Computed values

1. PdSbSe (P213): r²SCAN average on-site force constant of Pd 125 N/m, average on-site force constant of Sb 136 N/m, average on-site force constant of Se 102 N/m
2. In2TeO6 (Pnnm): r²SCAN average on-site force constant of In 259 N/m, average on-site force constant of Te 743 N/m, average on-site force constant of O 233 N/m
3. NdMnO3 (Pnma): r2SCAN+U average on-site force constant of Nd 205 N/m, average on-site force constant of Mn 318 N/m, average on-site force constant of O 163 N/m
4. CdZnS2 (Cm, No. 8): r²SCAN average on-site force constant of Cd 101 N/m, average on-site force constant of Zn 103 N/m, average on-site force constant of S 139 N/m
5. RbFeSe2 (C2/c, No. 15): r2SCAN+rVV10 average on-site force constant of Rb 26 N/m, average on-site force constant of Fe 173 N/m, average on-site force constant of Se 107 N/m
6. GdMoO4Cl (C2/m, No. 12): r²SCAN average on-site force constant of Gd 177 N/m, average on-site force constant of Mo 969 N/m, average on-site force constant of O 256 N/m, average on-site force constant of Cl 65 N/m
7. Rb2CaEuSb2 (P-4m2, No. 115): r2SCAN+rVV10 average on-site force constant of Rb 18 N/m, average on-site force constant of Ca 62 N/m, average on-site force constant of Eu 79 N/m, average on-site force constant of Sb 64 N/m
8. TmCuSi (P63/mmc, No. 194): r²SCAN average on-site force constant of Tm 105 N/m, average on-site force constant of Cu 107 N/m, average on-site force constant of Si 143 N/m
9. SrLaCuS3 (Pnma, No. 62): r²SCAN average on-site force constant of Sr 72 N/m, average on-site force constant of La 115 N/m, average on-site force constant of Cu 61 N/m, average on-site force constant of S 101 N/m
10. PtAsS4 (C2/m, No. 12): r2SCAN+rVV10 average on-site force constant of Pt 353 N/m, average on-site force constant of As 150 N/m, average on-site force constant of S 131 N/m
11. LaAgSnSe3 (P21/m, No. 11): r2SCAN+rVV10 average on-site force constant of Ag 54 N/m, average on-site force constant of La 97 N/m, average on-site force constant of Sn 55 N/m, average on-site force constant of Se 74 N/m
12. Ag2MgSiSe3S (Cm, No. 8): r²SCAN average on-site force constant of Ag 49 N/m, average on-site force constant of Mg 84 N/m, average on-site force constant of Si 240 N/m, average on-site force constant of Se 130 N/m, average on-site force constant of S 146 N/m
13. Ca3C3Se (P1): r²SCAN average on-site force constant of Ca 94 N/m, average on-site force constant of C 424 N/m, average on-site force constant of Se 93 N/m
14. BaSrMnO4 (I4mm): r2SCAN+U average on-site force constant of Ba 149 N/m, average on-site force constant of Sr 115 N/m, average on-site force constant of Mn 334 N/m, average on-site force constant of O 146 N/m
15. Ca2Hf3S8 (C2/m, No. 12): r²SCAN average on-site force constant of Ca 74 N/m, average on-site force constant of Hf 185 N/m, average on-site force constant of S 124 N/m
16. inverse weberite ZnFeF5·2H2O: r2SCAN+U average on-site force constant of Zn 166 N/m, average on-site force constant of Fe 340 N/m, average on-site force constant of O 606 N/m, average on-site force constant of H 278 N/m, average on-site force constant of F 115 N/m
17. AlGeTe (R-3m): r2SCAN+rVV10 average on-site force constant of Al 143 N/m, average on-site force constant of Ge 175 N/m, average on-site force constant of Te 114 N/m
18. BaLa2F8 (C2/m, No. 12): r²SCAN average on-site force constant of Ba 118 N/m, average on-site force constant of La 211 N/m, average on-site force constant of F 79 N/m
19. I-copper tungsten sulfide: r2SCAN+rVV10 average on-site force constant of Cu 100 N/m, average on-site force constant of W 527 N/m, average on-site force constant of S 177 N/m
20. V3PN (Cmcm): r²SCAN average on-site force constant of V 198 N/m, average on-site force constant of P 246 N/m, average on-site force constant of N 254 N/m
21. SrAgAs (P-62m): r²SCAN average on-site force constant of Sr 84 N/m, average on-site force constant of Ag 32 N/m, average on-site force constant of As 84 N/m
22. monazite-type strontium selenate: r²SCAN average on-site force constant of Sr 96 N/m, average on-site force constant of Se 968 N/m, average on-site force constant of O 263 N/m
23. CrBON (Pmc21, No. 26): r²SCAN average on-site force constant of Cr 262 N/m, average on-site force constant of B 366 N/m, average on-site force constant of O 257 N/m, average on-site force constant of N 446 N/m
24. MgZnMn2O6 (R3): r2SCAN+U average on-site force constant of Mg 164 N/m, average on-site force constant of Zn 148 N/m, average on-site force constant of Mn 474 N/m, average on-site force constant of O 238 N/m